Computed values

| Formula | Space group | System | Functional | Remark | Result |
|---|---|---|---|---|---|
| Pb2SbI | R-3m | Ag_{i} center | the study of a defect (r²SCAN+rVV10, against HSE06's band edges) | - | defect formation energy (DFE) with EF at the center of the band gap, under defect-favoring growth conditions 1.25 eV; energy to form the interstitial from its elemental reservoir at a mid-gap Fermi level 1.25 eV |
| Na2Fe2Ge2N | C2/m | V_{N}⁰ center, nitrogen chemical potential at its upper limit | r²SCAN | - | defect formation energy 1.97 eV |
| tricopper arsenide(10-10) slab | P63/mmc | - | r²SCAN | - | E_vac − EF 4.85 eV |
| Ca5Ge3O | I4/mcm | - | r²SCAN | - | formation enthalpy -1.21 eV/atom |
| Hf2Ta2C3 | C2/m | (101) surface | r²SCAN | - | E_vac − EF 3.80 eV |
| Ac4Pt3Te(001) slab | Amm2 | - | r²SCAN | - | surface energy σ 0.50 J/m^2 |
| Zn2GaO2N | Cmc21 | - | r²SCAN | - | mass density 5.83 g/cm³; energy relative to competing phases 18 meV per atom; atomization energy per atom 4.01 eV/atom |
| Mn2Ni | Pnma | - | r²SCAN | - | rms electron velocity at the Fermi level 1.87 10⁵ m/s; a-axis plasma energy ħω_p 1.76 eV; plasma frequency for light polarized along b 1.53 eV; plasma frequency ωp along c 1.56 eV |
| HfPd4In3(114) slab | I4/mmm | - | r²SCAN | - | E_vac − EF 4.42 eV |
| Ti2Zn2In | Cmmm | - | r²SCAN+rVV10 | - | elongation of the Wulff polyhedron 1.11; flatness of the Wulff polyhedron 1.048; largest {hkl} Wulff area fraction 39 %; average surface energy of the equilibrium crystal shape 1.68 J/m^2; formation energy ΔEf for a 5 nm crystallite -0.031 eV/atom; Wulff shape sphericity Ψ 0.93 |
| Ag2HgGeTe2Se2 | C2 | Ag_{i} center | a hydrogen-like model (on r²SCAN+rVV10's band mass) | a hydrogen-like estimate | donor depth below Ec 0.01 eV; ionisation energy of the defect's deepest level with respect to the closer band edge 0.01 eV |
| V5Se4 | C2/m | - | r²SCAN | - | shear modulus G 42 GPa; elastic modulus 102 GPa |
| Mn4Ni15Sb(001) slab | P4/mmm | - | r²SCAN | - | E_vac − EF 4.47 eV |
| NiGa7(BF4)8 | P1 | - | r²SCAN | - | shear modulus G 4 GPa; elastic modulus 10 GPa |
| Sb10Se3 | R-3m | - | HSE06+D3 | - | theoretical Eg 0.00 eV |
| UNiAs2 | P4/nmm | - | GGA-PBEsol | - | magnetic moment 0.00 Bohr magnetons per atom |